Calculated properties

PBE0 run on tin lead telluride Sn₃PbTe₄ in Pm3̄m, cubic (remark: doubtful: it includes the strain energy of another functional's geometry) finished: energy of mixing from PbTe and SnTe in the Fm-3m structure = -21.64 meV/atom
DFT (LDA) run on tin lead telluride SnPbTe₂ in P4/mmm, tetragonal (remark: doubtful: it includes the strain energy of another functional's geometry) finished: energy of mixing from PbTe and SnTe in the Fm-3m structure = 6.380 meV/atom